First-principles data

G0W0 with spin-orbit coupling gives Be2GaAl5Si2N10 (space group P21) a computed band gap of 6.7 eV.
r2SCAN+U gives NiCr2ZrO6 (space group Pca21) a computed band gap of 2.5 eV.